GeSiN2O [P1], P1-type order, 62% pairs of dissimilar atoms by SevenNet-0 (machine-learned potential) → formation enthalpy -1.1 eV per atom
Mo4PtNi3 [P4/mmm] by DFT-r2SCAN (remark: doubtful: it includes the strain energy of another functional's geometry) → formation enthalpy 0.0 eV per atom
CoNiB [Fmmm] by DFT-r2SCAN (remark: doubtful: it includes the strain energy of another functional's geometry) → formation enthalpy -0.2 eV per atom
SnPb2O6 [C2/m] by SevenNet-0 (machine-learned potential) → formation enthalpy -1.0 eV per atom
Cd2SbI [P4/mmm] by PET-MAD-S 1.6 (machine-learned potential) → formation enthalpy -0.2 eV per atom
InPbSi [P63/mmc] by MS2 (remark: doubtful: it includes the strain energy of another functional's geometry) → formation enthalpy 0.5 eV per atom
MnSnTi2O6 [R3] by DFT-PBE (remark: doubtful: it includes the strain energy of another functional's geometry) → formation enthalpy -2.2 eV per atom
Sc2Fe5CoB2 [P4/mbm] by DFT-PBE → formation enthalpy -0.3 eV per atom
CoNi2Cu3 [Cm] by vdW-DF-C09 (remark: doubtful: it includes the strain energy of another functional's geometry) → formation enthalpy 0.2 eV per atom
hexagonal Fe2Ge by revTPSS (remark: doubtful: it includes the strain energy of another functional's geometry) → formation enthalpy -0.1 eV per atom
ordered Rb0.5K0.5H [P4/mmm] by DFT-PBE → formation enthalpy -0.2 eV per atom
CrNbMo2C2 [P3m1] by PET-OMat-S (machine-learned potential) → formation enthalpy -0.2 eV per atom
HgGeSb2Te5 [P3m1] by DFT (LDA) → formation enthalpy -0.1 eV per atom
Co2ZrSnH6 [Amm2] by PET-OMat-S (machine-learned potential) → formation enthalpy -0.1 eV per atom
KNaO [F-43m] by WC → formation enthalpy -1.2 eV per atom
ordered Sc0.25In0.75N [P3m1] by SevenNet-l3i5+D3(BJ) (machine-learned potential) → formation enthalpy -0.5 eV per atom
HfZrTiN3 [Imm2] by PET-OMat-S (machine-learned potential) → formation enthalpy -1.8 eV per atom
LaFePtSn2 [I-4m2] by MACE-MPA-0 (machine-learned potential) → formation enthalpy -0.5 eV per atom
Sn2SbVO6 [Amm2] by DFT-r2SCAN → formation enthalpy -1.6 eV per atom
Li2CuCl3 [P-3m1] by PET-OMat-S (machine-learned potential) → formation enthalpy -1.4 eV per atom
MnVP2 [P-3m1] by DFT-PBE → formation enthalpy -0.7 eV per atom
Ru2AsS [Pmm2] by SevenNet-0 (machine-learned potential) (remark: doubtful: it relaxed to a cell whose proportions differ from the given one's by over 8%) → formation enthalpy -0.1 eV per atom
B2 ZrRu by DFT-PBE → formation enthalpy -0.7 eV per atom [experiment: formation enthalpy -150 kJ/mol (calorimetry)]
CrNbCN [R3m] by DFT (LDA) (remark: doubtful: it includes the strain energy of another functional's geometry) → formation enthalpy -0.6 eV per atom
Hf2ZrO6 [P-3m1] by DFT-r2SCAN → formation enthalpy -3.8 eV per atom
Hf2CS MAX phase [P63/mmc] by optB86b-vdW (remark: doubtful: it includes the strain energy of another functional's geometry) → formation enthalpy -1.5 eV per atom
SiSb [Fm-3m] by DFT-PBEsol → formation enthalpy 0.2 eV per atom
NaBS2 [Pmc21] by DFT-PBEsol (remark: doubtful: it includes the strain energy of another functional's geometry) → formation enthalpy -0.6 eV per atom
ordered Cd0.25Zn0.75O [Cm] by DFT (LDA) (remark: doubtful: it includes the strain energy of another functional's geometry) → formation enthalpy -1.5 eV per atom
CoPt3Ge2Si2 [Pm] by DFT-PBEsol → formation enthalpy -0.6 eV per atom
PbGeSiO6 [P2] by SCAN → formation enthalpy -1.7 eV per atom
MnNi2Cu2 [I4/mmm] by PET-OMat-S (machine-learned potential) → formation enthalpy 0.1 eV per atom